{"compound": "Cs₂NpBr₆", "space_group": "Fm-3m", "method": "r²SCAN+U", "remark": "One compound that might be among its lowest competing phases, CsNp2Br7 (structure by analogy, space group Pnma, with 40 atoms in its primitive cell), went uncalculated, so the energy above the hull may be too low", "hull distance [meV/atom]": 0.0}
{"compound": "CrV₃O₉", "space_group": "C2/c", "method": "r²SCAN+U", "C46 [GPa]": 3.4}
{"compound": "Hf₂SiAsTe₂", "space_group": "P-4m2", "method": "r²SCAN+rVV10", "shear modulus μ [GPa]": 36.7, "E [GPa]": 88.8, "Poisson's coefficient ν": 0.21, "density [g/cm3]": 8.63, "bulk modulus (K) [GPa]": 40.8, "Ranganathan–Ostoja-Starzewski anisotropy index": 2.4}
{"compound": "Na₃AuO₂", "space_group": "Ibam", "method": "r²SCAN", "electron DOS effective mass [mₑ]": 1.9, "Nc at room temperature [cm⁻³]": 6.6e+19, "energy of the next conduction band above the lowest one [eV]": 1.16, "hole mass [mₑ]": 0.51, "effective hole mass for density of states calculations [mₑ]": 1.1, "VB effective density of states at room temperature [cm⁻³]": 3e+19}
{"compound": "BaMgAlSn₂", "space_group": "I-4m2", "method": "r²SCAN", "C11 [GPa]": 71.1, "C12 [GPa]": 26.6, "C13 [GPa]": 33.5, "C33 [GPa]": 52.2, "C44 [GPa]": 16.4, "C66 [GPa]": 24.3}
{"compound": "NiPS₃", "space_group": "C2/m", "method": "r²SCAN+rVV10", "C44 [GPa]": 8.6, "C55 [GPa]": 9.3, "C66 [GPa]": 58.2, "C15 [GPa]": 1.6, "C25 [GPa]": -1.5, "C35 [GPa]": 0.3}
{"compound": "NaAuF6", "space_group": "R-3", "method": "r²SCAN", "hole effective mass in the ab plane [mₑ]": 5.5, "hole eff. mass (c direction) [mₑ]": 4.4}
{"compound": "Y2Cu3Al", "space_group": "Fmmm", "method": "r²SCAN", "DOS at the Fermi level [per eV per atom]": 0.68}
{"compound": "Na₃La₂SmS₆", "space_group": "C2/m", "method": "r²SCAN+rVV10 shifted to the HSE06 gap", "remark": "4f levels left out", "direct optical absorption onset E_onset at 1 μm⁻¹ [eV]": 3.76, "calculated absorption edge offset above Eg [eV]": 0.51, "direct optical absorption onset E_onset at 10 μm⁻¹ [eV]": 3.82, "α at 589 nm (direct transitions only) [per μm]": 0.00, "ideal solar conversion efficiency of a 0.5 micron thick PV cell without phonon-assisted absorption [%]": 0.4}
{"compound": "La₄InSi₃", "space_group": "Pmm2", "method": "r²SCAN", "shortest Si–Si bond length [Å]": 2.55, "shortest In–Si bond length [Å]": 2.69, "shortest La–Si bond length [Å]": 3.20, "shortest La–In bond length [Å]": 3.25}
{"compound": "Na₃PaGe₂Te₆", "space_group": "C2/m", "method": "r²SCAN+rVV10", "hole band mass in a direction inclined at 2° to [100] [mₑ]": 0.42, "hole effective mass along the b axis [mₑ]": 0.58, "hole effective mass at 2° from the c* axis [mₑ]": 2.3}
{"compound": "EuOsRhB₂", "space_group": "F222", "method": "r²SCAN", "net spin moment [μB per atom]": 1.34}
{"compound": "C₂₁H₁₄BrNO", "space_group": "P-1", "method": "r²SCAN+rVV10", "hole mass along the a-axis [mₑ]": 10}
{"compound": "Ti₂PdZn₃", "space_group": "Cmmm", "method": "r²SCAN", "DOS at the Fermi level [per eV per atom]": 0.42}
{"compound": "Rb₂TcBrCl₅", "space_group": "I4mm", "method": "r²SCAN+rVV10", "Néel temperature [K]": 17, "TMF [K]": 27, "TCW [K]": -59, "magnon bandwidth [meV]": 7.4, "maximum magnon velocity [km/s]": 5.6, "minimum spin-wave velocity [km/s]": 2.0}
{"compound": "K₃Mg₂PaSe₆", "space_group": "C2/m", "method": "r²SCAN+rVV10", "avg. Bader vol. (K) [Å3]": 21.0, "avg. Bader vol. (Mg) [Å3]": 6.4, "avg. Bader vol. (Pa) [Å3]": 19.8, "avg. Bader vol. (Se) [Å3]": 37.7}
{"compound": "CaMg₂Au", "space_group": "Cmcm", "method": "r²SCAN", "(ρλ)_max (worst transport axis) [×10⁻¹⁶ Ω m²]": 24.1}
{"compound": "SrLaFe₂O₆", "space_group": "R32", "method": "r²SCAN+U", "optical absorption per unit volume of a small spherical particle in water between 400 and 700 nm [μm²/μm³]": 7.0, "optical absorption per unit volume of a small spherical particle in water between 700 and 1350 nm [μm²/μm³]": 16}
{"compound": "Cr₄O₃F₉", "space_group": "P1", "method": "r²SCAN+U", "Bader partial charge averaged over Cr sites [e]": 2.16, "Bader partial charge averaged over O sites [e]": -0.81, "Bader partial charge averaged over F sites [e]": -0.69}
{"compound": "Li₂PaBr₆", "space_group": "P-31c", "method": "r²SCAN+rVV10", "hull distance [meV/atom]": 0.0, "E_coh [eV/atom]": 3.83, "density [g/cm3]": 4.66, "DFT+SOC formation energy [eV/atom]": -1.717}
{"compound": "C₁₁H₁₂O₇S", "space_group": "P2₁/m", "method": "r²SCAN + SOC", "SOC-induced valence-band spin splitting [meV]": 0.00, "linear spin-splitting coefficient for holes [eV Å]": 0.00, "spin splitting of the conduction band [meV]": 0.00, "spin-splitting strength α in the conduction band [eV Å]": 0.00}
{"compound": "NaAgUS₃", "space_group": "P2₁/m", "method": "r²SCAN", "atomic volume [Å³/atom]": 24.0}
{"compound": "CsRb2AsCl6", "space_group": "P21/c", "method": "r²SCAN+rVV10", "hull distance [meV/atom]": 65, "E_coh [eV/atom]": 3.07, "density [g/cm3]": 3.01}
{"compound": "MgV4GaC2", "space_group": "P-6m2", "method": "r²SCAN", "plasma energy ħω_p [eV]": 2.70, "Fermi-surface rms average of vF [×10⁵ m/s]": 2.61, "ρ0 × λ [×10⁻¹⁶ Ω m²]": 20.0, "lowest free-carrier plasma energy [eV]": 1.35, "maximum plasma frequency [eV]": 3.17, "figure of merit ρλ along the optimal transport axis [×10⁻¹⁶ Ω m²]": 15.0}